{"formula": "monoclinic ZrO2", "sg": "P2_1/c", "case": "complex of a substitutional Nb impurity at the Zr site and a substitutional Ge impurity at the Zr site, q = -1", "xc": "r²SCAN", "remark": "such values missed their lab check", "initial-state O 1s binding-energy shift from the perfect crystal (one atom 4.3 Å from the defect's centre) [eV]": -0.64, "initial-state O 1s binding-energy shift from the perfect crystal (one atom 4.7 Å from the defect's centre) [eV]": -0.32}
{"formula": "HfZrO4", "sg": "Pc", "case": "Al on Zr's site next to Y on Hf's site, polar orthorhombic phase, Hf and Zr in alternate (001) planes, charge 0", "xc": "r²SCAN", "remark": "such values missed their lab check", "initial-state O 1s binding-energy shift from the perfect crystal (one atom 3.0 Å from the defect's centre) [eV]": -0.27, "initial-state O 1s binding-energy shift from the perfect crystal (one atom 3.2 Å from the defect's centre, the lower in value of 2 sorts there) [eV]": -0.58, "initial-state O 1s binding-energy shift from the perfect crystal (one atom 3.2 Å from the defect's centre, the higher in value of 2 sorts there) [eV]": -0.24, "initial-state O 1s binding-energy shift from the perfect crystal (one atom 3.4 Å from the defect's centre) [eV]": 0.31, "initial-state O 1s binding-energy shift from the perfect crystal (one atom 3.5 Å from the defect's centre) [eV]": -0.10, "initial-state O 1s binding-energy shift from the perfect crystal (one atom 3.6 Å from the defect's centre) [eV]": -0.36}
{"formula": "baddeleyite-type HfO2", "case": "complex of a substitutional Ta impurity at the Hf site and a substitutional Sn impurity at the Hf site, q = -1", "xc": "r²SCAN", "remark": "such values missed their lab check", "initial-state O 1s binding-energy shift from the perfect crystal (one atom 3.1 Å from the defect's centre, the lower in value of 2 sorts there) [eV]": -0.26, "initial-state O 1s binding-energy shift from the perfect crystal (one atom 3.1 Å from the defect's centre, the higher in value of 2 sorts there) [eV]": 0.10, "initial-state O 1s binding-energy shift from the perfect crystal (one atom 3.3 Å from the defect's centre, the lower in value of 2 sorts there) [eV]": -0.63, "initial-state O 1s binding-energy shift from the perfect crystal (one atom 3.3 Å from the defect's centre, the higher in value of 2 sorts there) [eV]": 0.08, "initial-state O 1s binding-energy shift from the perfect crystal (one atom 3.9 Å from the defect's centre) [eV]": 0.04, "initial-state O 1s binding-energy shift from the perfect crystal (one atom 4.0 Å from the defect's centre) [eV]": -0.51}